Simulation summary

Within rVV10, Pt substituting for In in delafossite CuInO2 (R-3m) (1 in 7) (remark: doubtful: it includes the strain energy of another functional's geometry) is found to have an energy of substitution of 3.60 eV.

Mn substituting for Cr (14-fold site) in V4MoCr3 (Pmmm) (1 in 12) was studied in r²SCAN, where its mean density of states in a window of roughly ±0.4 eV centred on EF equals 0.905 states/eV per atom.

the (100) monoclinic MnFe2Ni3 surface (C2/m) (7.4 Å film) was studied in LDA, where its mean density of states in a window of roughly ±0.2 eV centred on EF equals 1.233 states/eV per atom, its spin polarization near the Fermi level equals -60.72 % and its largest on-site spin moment equals 3.150 μ_B.

triclinic AgHg2I5 (P1) was studied in DSH, where its calculated largest eigenvalue gap in the neighborhood of the Fermi level equals 3.120 eV and its calculated HOMO-LUMO gap equals 3.120 eV.

Within r2SCAN+D3(BJ), a nanosheet of monoclinic HfTaSe2Te2 (P2/m) (3 layers) is found to have a work function Φ of 4.66 eV.

tetragonal LaPdGeN (P4/nmm) was studied in r²SCAN, where its enthalpy of formation equals -1.03 eV/atom.

Within r²SCAN, an iron-on-molybdenum substitution (Fe_Mo) in cubic TiTaMoRh (F-43m) (1 in 8) is found to have a mean density of states in a window of roughly ±0.4 eV centred on EF of 0.549 states/eV per atom and a spin polarization near the Fermi level of 7.52 %.

Within r²SCAN, neutral nitrogen at an interstitial site (N_i) in orthorhombic Sc6ZnAl5 (Cmmm) (36-atom cell) is found to have a largest atomic shift in the host crystal of 0.219 Å.

Within BEEF-vdW, the (010) orthorhombic Mo6Ag surface (Fmmm) (11.0 Å film) is found to have a work function Φ of 4.71 eV.

Within r²SCAN, a neutral bismuth vacancy (V_Bi) in trigonal Sc6PtBi2 (P31m) (27-atom cell) is found to have an average outward breathing displacement of the defect's nearest neighbours of 0.026 Å and a largest atomic shift in the host crystal of 0.238 Å.

A neutral lithium vacancy (V_Li) in a sheet of LiH2N (48-atom cell, from the pure elements) was studied in MACE-MPA-0+D3(BJ) (machine-learned potential), where its formation enthalpy equals 1.70 eV.

Within GGA-PBEsol, a neutral nickel vacancy (V_Ni) in tetragonal Y2PtNiC (P4/mmm) (30-atom cell, from the pure elements) is found to have a formation enthalpy of 3.20 eV.

Within rVV10, the (11-20) hexagonal LiSrP surface (P63/mmc) (4.3 Å film) is found to have an ionization potential (IP) of 2.86 eV.

In substituting for Zn in Pd7ZnSb2As2 (C2/m) (1 in 4) was studied in GGA-PBEsol, where its cell length a equals 5.448 Å, its b lattice parameter equals 5.446 Å, its c equals 15.22 Å, its average nearest-neighbor distance at the 12-coordinate dopant site equals 2.791 Å and its per-atom volume change ΔV/V0 equals 0.749 %.

Within r²SCAN, the (110) cubic HfRhCuAl surface (F-43m) (4.4 Å film) is found to have a work function Φ of 4.03 eV.

CsK4H5 (C2/m) was studied in GGA-PBEsol, where its enthalpy of formation equals -0.20 eV/atom.

Within HSE, an iodine-on-tellurium substitution (I_Te) (next to 1 La, 3 Na and 2 Sb) in monoclinic Na2LaSbTe4 (P2/m) (1 in 16) is found to have a calculated largest eigenvalue gap in the neighborhood of the Fermi level of 1.102 eV and a calculated HOMO-LUMO gap of 0.000 eV.

Within MACE-MPA-0 (machine-learned potential), a neutral native silicon interstitial (Si_i) in cubic U4Re7Si6 (Im-3m) (34-atom cell, from the pure elements) is found to have a formation enthalpy of 3.39 eV.

Within HSE, the (100) monoclinic Ga2AsSb surface (P21) (7.6 Å film) (remark: doubtful: this k-mesh is coarse for a metal) is found to have an ionization potential (IP) of 4.44 eV.

Within r²SCAN, the (100) tetragonal Sc4SiPS2 surface (I-4m2) (10.5 Å film) is found to have an avg. NN distance rNN of 2.590 Å, a distance between the top and bottom atomic planes of the slab of 8.373 Å and a separation of the closest pair of atoms of 2.522 Å.

Within HSEsol, a nanosheet of HfPtS3Se (remark: doubtful) is found to have an EA of 5.04 eV.

monoclinic RhAsP (P21/c) was studied in r2SCAN0, where its calculated E_gap equals 1.73 eV.

the (110) cubic VMo surface (Fd-3m) (10.8 Å film) was studied in HSE, where its calculated E_gap equals 0.00 eV.

monoclinic Y2Cu3AlGa (Cm) was studied in WC (remark: doubtful: it includes the strain energy of another functional's geometry), where its enthalpy of formation equals -0.40 eV/atom.

the (010) monoclinic antimony selenide surface (P21/m) (6.0 Å film) was studied in optB88-vdW (remark: doubtful: it includes the strain energy of another functional's geometry), where its surface formation energy equals 0.46 J/m2.

Within r²SCAN, Cd4Hg2S5Te (C222) is found to have a cell length a of 6.027 Å, a b lattice parameter of 17.90 Å and a c of 6.022 Å.

Within MS0, monoclinic HfTaNb2S8 (C2/m) is found to have a mean density of states in a window of roughly ±0.4 eV centred on EF of 0.348 states/eV per atom.

The (110) surface of SrH4N2 (I41/amd) (9.6 Å film) was studied in HSE, where its distance between the top and bottom atomic planes of the slab equals 9.531 Å and its separation of the closest pair of atoms equals 1.018 Å.

TaTiNi10 (C2/m) was studied in EAM (force field), where its average volume per atom equals 11.7 A^3/atom.

the (100) tetragonal MnFeSn4 surface (I422) (6.5 Å film) was studied in HSE, where its mean density of states in a window of roughly ±0.2 eV centred on EF equals 0.493 states/eV per atom, its spin polarization near the Fermi level equals 3.18 % and its largest on-site spin moment equals 3.975 μ_B.

the (100) orthorhombic Rb2GeClBr3 surface (Immm) (10.3 Å film) was studied in PET-OMat-S (machine-learned potential), where its surface formation energy equals 0.09 J/m2.

Ag7Cu3 (P4mm) was studied in GGA-PBEsol, where its mean density of states in a window of roughly ±0.2 eV centred on EF equals 0.277 states/eV per atom, its G_VRH equals 39.55 GPa, its Hill-averaged Young's modulus equals 107.7 GPa, its C11 equals 185.8 GPa, its C12 equals 85.06 GPa and its C13 equals 119.8 GPa.